Simulation summary

trigonal Cd3Se2Te in No. 156 was studied in PET-OMat-S (machine-learned potential) (remark: without LO-TO splitting), where its highest-frequency Γ mode without LO–TO splitting equals 179 cm^-1.